Simulation summary

1. ordered Sn0.375Ge0.625 [Pmm2, #25], neutral Sn monovacancy (V_Sn) (site 2 of 3), Sn-rich environment, 32 atoms per supercell: rVV10 (remark: doubtful: it includes the strain energy of another functional's geometry) ΔE_f 0.45 eV